Calculated properties

compound, system, theory, result
reactant complex of the gas-phase reaction Hf(CH3O)(MeCp)2(CH3) + C6H5OH → Hf(OC6H5)(MeCp)2(CH3) + CH3OH, "singlet; second reactant: a molecular model of a phenolic hydroxyl; surface modeled: an oxidised carbon mask, or a resist", ωB97X-D3(BJ), entropy change from the isolated reactants at 298 K and 1 bar -186.7 J/(mol K); net charge of the first reactant fragment from Hirshfeld population analysis 0.08 e
prereaction complex for the insertion IrCl(CO)3(g) + SiH2(g) → Ir(SiH2Cl)(CO)3(g), S = 0, ωB97X-D3(BJ), entropy change from the isolated reactants at 298 K and 1 bar -156.5 J/(mol K); bond length d_C–Si of the additional bond between the two reacting species 2.85 Å; MBO of the extra C–Si bond between the two reactants 0.14; net charge of the first reactant fragment from Hirshfeld population analysis -0.14 e
the reactant complex of the gas-phase ligand exchange NbCl5 + Al(C2H5)3 → Nb(C2H5)Cl4 + Al(C2H5)2Cl, singlet, ωB97X-D3(BJ), entropy change from the isolated reactants at 298 K and 1 bar -186.1 J/(mol K); bond length d_Nb–H of the additional bond between the two reacting species 2.32 Å; MBO of the extra Nb–H bond between the two reactants 0.13; net charge of the first reactant fragment from Hirshfeld population analysis 0.14 e
gas-phase AlH(CH3)2 + SiH2Cl2 ligand-exchange product complex before dissociation into Al(CH3)2Cl and SiH3Cl, S = 0, ωB97X-D3(BJ), entropy change from the isolated reactants at 298 K and 1 bar -153.1 J/(mol K); bond length d_Al–Cl of the additional bond between the two reacting species 2.55 Å; MBO of the extra Al–Cl bond between the two reactants 0.32; net charge of the first reactant fragment from Hirshfeld population analysis 0.00 e
reactant-complex minimum on the gas-phase potential energy surface for the oxidative addition Rh(CH2CHCH2)(CO) + HI → RhH(CH2CHCH2)I(CO), S = 0, ωB97X-D3(BJ), entropy change from the isolated reactants at 298 K and 1 bar -137.4 J/(mol K); net charge of the first reactant fragment from Hirshfeld population analysis -0.17 e
complex between the products WF5 and SiF(NH2)3 of the gas-phase reaction of WF6 with Si(NH2)3, "doublet; second reactant: a molecular model of a K centre, which is a threefold Si with an unpaired electron; surface modeled: silicon nitride", ωB97X-D3(BJ), entropy change from the isolated reactants at 298 K and 1 bar -154.8 J/(mol K); bond length d_W–N of the additional bond between the two reacting species 2.23 Å; MBO of the extra W–N bond between the two reactants 0.52; net charge of the first reactant fragment from Hirshfeld population analysis -0.48 e; integrated spin density on the atoms of reactant 1 0.97
product complex of the gas-phase ligand exchange ZnCl2 + Zn(C2H5)2 → Zn(C2H5)Cl + Zn(C2H5)Cl, S = 0, ωB97X-D3(BJ), entropy change from the isolated reactants at 298 K and 1 bar -143.3 J/(mol K); bond length d_Cl–Zn of the additional bond between the two reacting species 2.34 Å; MBO of the extra Cl–Zn bond between the two reactants 0.52; net charge of the first reactant fragment from Hirshfeld population analysis -0.03 e
the reactant complex of the gas-phase protolysis TaCl5 + N2H4 → Ta(NH2NH)Cl4 + HCl, singlet, ωB97X-D3(BJ), entropy change from the isolated reactants at 298 K and 1 bar -155.2 J/(mol K); net charge of the first reactant fragment from Hirshfeld population analysis -0.23 e
reactant complex of the gas-phase ligand exchange Cu(iPr-amd) + SiH3N(CH3)2 → Cu(N(CH3)2) + SiH3N(C(CH3)(NCH(CH3)2))(CH(CH3)2), "singlet; iPr-amd: N,N'-diisopropylacetamidinate", ωB97X-D3(BJ), entropy change from the isolated reactants at 298 K and 1 bar -193.4 J/(mol K); net charge of the first reactant fragment from Hirshfeld population analysis -0.14 e
reactant complex of the gas-phase protolysis Ir(MeCp)(chd) + HCl → Ir(chd)Cl + MeCpH, "singlet; MeCpH: 1-methylcyclopentadiene, chd: 1,3-cyclohexadiene", ωB97X-D3(BJ), entropy change from the isolated reactants at 298 K and 1 bar -131.3 J/(mol K); net charge of the first reactant fragment from Hirshfeld population analysis 0.06 e
reactant complex of the gas-phase ligand exchange Ru(Me-amd)2(CO)2 + BH3 → RuH(Me-amd)(CO)2 + BH2N(C(CH3)(NCH3))(CH3), "singlet; Me-amd: N,N'-dimethylacetamidinate", ωB97X-D3(BJ), entropy change from the isolated reactants at 298 K and 1 bar -182.6 J/(mol K); net charge of the first reactant fragment from Hirshfeld population analysis 0.43 e
intermediate in the gas-phase ligand-exchange reaction IrF6 + Al(CH3)3 → Ir(CH3)F5 + Al(CH3)2F, "quartet, whose only reacting bonds are the old Ir-F and the new Al-F", ωB97X-D3(BJ), entropy change from the isolated reactants at 298 K and 1 bar -96.4 J/(mol K); bond length d_F–Al of the additional bond between the two reacting species 1.88 Å; MBO of the extra F–Al bond between the two reactants 0.53; net charge of the first reactant fragment from Hirshfeld population analysis -0.17 e; integrated spin density on the atoms of reactant 1 2.01
reactant-complex minimum on the gas-phase potential energy surface for MoOF4 + cyclo[CH2SiH2CH2SiH2] → MoO(CH2SiH2CH2SiH2F)F3, singlet; second reactant: a molecular model of a carbosilane ring of two Si; surface modeled: a low-k organosilicate, ωB97X-D3(BJ), entropy change from the isolated reactants at 298 K and 1 bar -156.8 J/(mol K); bond length d_Mo–Si of the additional bond between the two reacting species 3.50 Å; MBO of the extra Mo–Si bond between the two reactants 0.12; bond length d_Mo–H of the additional bond between the two reacting species 2.29 Å; MBO of the extra Mo–H bond between the two reactants 0.18; net charge of the first reactant fragment from Hirshfeld population analysis -0.03 e
the reactant complex of the gas-phase protolysis TaF5 + HCl → TaClF4 + HF, singlet, ωB97X-D3(BJ), entropy change from the isolated reactants at 298 K and 1 bar -116.4 J/(mol K); net charge of the first reactant fragment from Hirshfeld population analysis -0.24 e
reactant complex of the gas-phase reaction Si(CH3)3(N(CH3)2) + Si(OH)(OSiH3)3 → Si(CH3)3(OSi(OSiH3)3) + HN(CH3)2, singlet; second reactant: a molecular model of a lone silanol; surface modeled: silica, ωB97X-D3(BJ), entropy change from the isolated reactants at 298 K and 1 bar -207.3 J/(mol K); net charge of the first reactant fragment from Hirshfeld population analysis 0.16 e
initial complex of ScCl3 with SiH2I2 on the gas-phase ligand-exchange pathway to ScCl2I + SiH2ClI, S = 0, ωB97X-D3(BJ), entropy change from the isolated reactants at 298 K and 1 bar -154.5 J/(mol K); net charge of the first reactant fragment from Hirshfeld population analysis -0.32 e
intermediate local minimum on the PES of the gas-phase insertion SiH2Cl2 + SiH2 → SiH3SiHCl2, off-path singlet with both the original and the newly formed bonds, ωB97X-D3(BJ), entropy change from the isolated reactants at 298 K and 1 bar -157.8 J/(mol K); bond length d_Si–H of the additional bond between the two reacting species 1.94 Å; MBO of the extra Si–H bond between the two reactants 0.24; net charge of the first reactant fragment from Hirshfeld population analysis -0.07 e
reactant complex of the gas-phase reaction Hf(N(CH3)2)3Cp + Si(NH2)4 → Hf(NHSi(NH2)3)(N(CH3)2)2Cp + HN(CH3)2, singlet; second reactant: a molecular model of an amino group; surface modeled: silicon nitride, ωB97X-D3(BJ), entropy change from the isolated reactants at 298 K and 1 bar -254.8 J/(mol K); bond length d_Hf–N of the additional bond between the two reacting species 2.41 Å; MBO of the extra Hf–N bond between the two reactants 0.46; bond length d_N–Si of the additional bond between the two reacting species 1.98 Å; MBO of the extra N–Si bond between the two reactants 0.72; net charge of the first reactant fragment from Hirshfeld population analysis -0.06 e
gas-phase Al(CH3)2Cl + AlI3 ligand-exchange product complex before dissociation into Al(CH3)ClI and Al(CH3)I2, S = 0, ωB97X-D3(BJ), entropy change from the isolated reactants at 298 K and 1 bar -178.1 J/(mol K); bond length d_Al–I of the additional bond between the two reacting species 2.62 Å; MBO of the extra Al–I bond between the two reactants 0.69; bond length d_Cl–Al of the additional bond between the two reacting species 2.28 Å; MBO of the extra Cl–Al bond between the two reactants 0.67; net charge of the first reactant fragment from Hirshfeld population analysis -0.02 e
intermediate in the gas-phase ligand-exchange reaction MoBr4 + Al(CH3)2Cl → MoBr3Cl + Al(CH3)2Br, "triplet spin state, new bonds formed and old bonds not yet broken", ωB97X-D3(BJ), entropy change from the isolated reactants at 298 K and 1 bar -170.4 J/(mol K); net charge of the first reactant fragment from Hirshfeld population analysis 0.06 e; integrated spin density on the atoms of reactant 1 1.94
product complex of the gas-phase protolysis Cu(iPr-amd) + CH3OH → Cu(CH3O) + HiPr-amd, "singlet; HiPr-amd: N,N'-diisopropylacetamidine, iPr-amd: N,N'-diisopropylacetamidinate", ωB97X-D3(BJ), entropy change from the isolated reactants at 298 K and 1 bar -154.6 J/(mol K); net charge of the first reactant fragment from Hirshfeld population analysis 0.37 e
intermediate of the gas-phase ligand exchange Rh(CH2CHCHCH2)Cp + Al(CH3)3 → Rh(CH2CHCHCH2)(CH3) + Al(CH3)2Cp, "in the singlet state, with the new bonds and those yet to be cleaved", ωB97X-D3(BJ), entropy change from the isolated reactants at 298 K and 1 bar -198.2 J/(mol K); bond length d_Rh–Al of the additional bond between the two reacting species 2.60 Å; MBO of the extra Rh–Al bond between the two reactants 0.26; net charge of the first reactant fragment from Hirshfeld population analysis 0.21 e
pre-reactive complex of the abstraction BCl3 + SiCl3 → BCl2 + SiCl4 in the gas phase, doublet state, ωB97X-D3(BJ), entropy change from the isolated reactants at 298 K and 1 bar -167.0 J/(mol K); bond length d_B–Si of the additional bond between the two reacting species 2.27 Å; MBO of the extra B–Si bond between the two reactants 0.47; net charge of the first reactant fragment from Hirshfeld population analysis -0.13 e; integrated spin density on the atoms of reactant 1 0.54
intermediate in the gas-phase ligand-exchange reaction GaF3 + Al(CH3)2Cl → GaClF2 + Al(CH3)2F, "in the singlet state, with the new bonds and those yet to be cleaved", ωB97X-D3(BJ), entropy change from the isolated reactants at 298 K and 1 bar -168.6 J/(mol K); net charge of the first reactant fragment from Hirshfeld population analysis -0.12 e